DFT results

PBE+D3(BJ) gives wurtzite MgSe (space group P63mc) a volume of 26 Å³/atom.